Simulation summary

According to vdW-DF-cx, AgIr₃Sr₂ [R3̄m] has a formation energy of -0.22 eV/atom. At the DFT-PBEsol level, IrRuW₂ [I4/mmm] shows a lowest optical phonon at the zone centre (negative if imaginary) of 130.4 cm⁻¹, a resistivity from phonons at 300 K (in the basal plane) of 9.378 μΩ cm, a resistivity from phonons at 300 K (along c) of 13.04 μΩ cm, an electron-phonon coupling constant λ of 0.544 and an electrons' mean free path at 300 K of 6.680 nm. At the DFT-r2SCAN level, RbKI₂O₆ [Pm] shows an electron effective mass of 0.49 m_e. At the HSE12s level, AgBO₂ [C2/m] (remark: without LO-TO splitting) shows a highest zone-center phonon of 1286 cm-1. According to PET-MAD-S 1.6 (machine-learned potential), CuRh₂Mo [I4/mmm] has a highest zone-centre vibration of the computed cell of 240.7 cm⁻¹. At the DFT-PBEsol level, HfHgF₆ [R3̄] shows a shear modulus (Hill average) of 7.13 GPa, a Young's modulus (Hill average) of 14.71 GPa, an elastic constant C11 of 13.89 GPa, an elastic constant C12 of -5.74 GPa and an elastic constant C13 of 5.47 GPa. At the PET-MAD-S 1.6 (machine-learned potential) level, TiZrSn2As2 [P4mm] shows a formation energy of -0.49 eV/atom. At the DFT-r2SCAN level, BiCaO₂Cl [P2₁/m] (remark: without LO-TO splitting) shows a highest zone-center phonon of 593 cm-1. At the PET-OMat-S (machine-learned potential) level, ZnLiNaSe₂ [P3m1] shows a lowest optical phonon at the zone centre (negative if imaginary) of 72.83 cm⁻¹, a mean lattice thermal conductivity at 300 K of 2.301 W/(m K), a lattice thermal conductivity across the c axis at 300 K of 2.933 W/(m K), a lattice thermal conductivity along the c axis at 300 K of 1.038 W/(m K) and a mean lattice thermal conductivity at 300 K with a single isotope of each element of 2.333 W/(m K). According to DFT-PBEsol, VAlO₄ [F4̄3m] (at 1.5 GPa) has a computed band gap of 3.44 eV. At the DFT-r2SCAN level, PtFrF₆ [R3̄m] (-1% biaxial strain in the (0001) plane) (remark: doubtful: two programs disagree under PBEsol) shows a volume of 18.9 Å³/atom. According to DFT-r2SCAN, CdBaSe₂O₆ [R3̄] (on the lattice of BaSrSe2O6) has a computed band gap of 3.84 eV.